periclase (magnesium monoxide), Co on the Mg site (Co_{Mg}), charge +2, spin 1/2, about D3d symmetry, nucleus: Co with 6 O at 1.92 Å, part of the defect and with the most spin | DD-PBE0 on HSE06 geometries | atomic spin population (Voronoi partitioning): 1.317 electrons
zinc-blende gallium monoarsenide [#216], Ga–vacancy defect pair (Ga_{As}–v_{As}), charge +2, spin 1/2, about Cs symmetry, nucleus: Ga with 1 Ga at 2.45 Å and 3 As at 2.47 to 2.50 Å, 2.45 Å from the atom with the most spin | PBEsol on HSE06 geometries (remark: probably depends on the cell's size) | atomic spin population (Voronoi partitioning): 0.005 electrons
monoclinic hafnium(IV) oxide, S–Sc defect pair (S_{O}–Sc_{Hf}), charge 0, spin 1/2, on the O site with 3 Hf at a mean 2.08 Å, about C1 symmetry, nucleus: Hf with 6 O at 2.04 to 2.21 Å and 1 S at 2.85 Å, 2.85 Å from the atom with the most spin | PBEsol on HSE06 geometries (remark: this charge is never the stable one) | atomic spin population (Voronoi partitioning): 0.027 electrons
zinc-blende gallium monophosphide, Pt on the Ga site (Pt_{Ga}), charge -2, spin 1/2, about Cs symmetry, nucleus: P with 3 Ga at 2.31 to 2.33 Å and 1 Pt at 2.32 Å, 2.32 Å from the atom with the most spin, mean of 2 alike | r²SCAN on HSE06 geometries | atomic spin population (Voronoi partitioning): 0.050 electrons
diamond cubic elemental silicon [#227], Al–Te defect pair (Al_{Si}–Te_{Si}), charge 0, spin 1/2, about C3v symmetry, nucleus: Si with 3 Si at 2.34 Å and 1 Te at 2.62 Å, with the most spin, mean of 3 alike | PBEsol on HSE06 geometries (remark: the cell is far too small for this state) | atomic spin population (Voronoi partitioning): 0.067 electrons
cubic Y2O3 [Ia-3], Ca on Y's site next to Hf on Y's site, charge -1, spin 1/2, on the Y site with 6 O at a mean 2.28 Å and the Y site with 6 O at a mean 2.28 Å, about C1 symmetry, nucleus: Y with 6 O at 2.24 to 2.38 Å, 3.79 Å from the atom with the most spin | DD-PBE0 on HSE06 geometries | atomic spin population (Voronoi partitioning): 0.129 electrons
wurtzite gallium mononitride [#186], Pt on the Ga site (Pt_{Ga}), charge -1, spin 1, about C3v symmetry, nucleus: Ga with 4 N at 1.93 to 1.95 Å, 6.38 Å from the atom with the most spin, mean of 6 alike | r²SCAN on HSE06 geometries | atomic spin population (Voronoi partitioning): 0.001 electrons
2H-aluminium nitride, Ru on the Al site (Ru_{Al}), charge -2, spin 3/2, about C3v symmetry, nucleus: Ru with 4 N at 2.16 to 2.21 Å, part of the defect and with the most spin | DD-PBE0 on HSE06 geometries | atomic spin population (Voronoi partitioning): 2.259 electrons
baddeleyite (zirconium(IV) oxide), Nb–vacancy defect pair (Nb_{Zr}–v_{O}), charge +2, spin 1/2, on the O site with 3 Zr at a mean 2.09 Å, about C1 symmetry, nucleus: Nb with 6 O at 1.93 to 2.24 Å, part of the defect and with the most spin | PBEsol on HSE06 geometries | atomic spin population (Voronoi partitioning): 0.582 electrons
rutile TiO2 [P42/mnm], Ni on Ti's site, charge -1, spin 1/2, about C2h symmetry, nucleus: Ni with 6 O at 1.91 to 2.05 Å, part of the defect and with the most spin | DD-PBE0 on HSE06 geometries | atomic spin population (Voronoi partitioning): 0.880 electrons
α-Al2O3 [R-3c], Cl on O's site next to Zr on Al's site, charge +1, spin 1/2, about C1 symmetry, nucleus: Al with 5 O at 1.77 to 2.03 Å and 1 Cl at 2.13 Å, 4.09 Å from the atom with the most spin | PBEsol on HSE06 geometries | atomic spin population (Voronoi partitioning): 0.014 electrons
hexagonal La2O3 [P-3m1], F on O's site next to a vacancy of O, charge -2, spin 3/2, on the O site with 6 La at a mean 2.73 Å and the O site with 4 La at a mean 2.39 Å, about Cs symmetry, nucleus: La with 6 O at 2.40 to 3.05 Å, 3.76 Å from the atom with the most spin | DD-PBE0 on HSE06 geometries (remark: the ground state is unsure) | atomic spin population (Voronoi partitioning): 0.358 electrons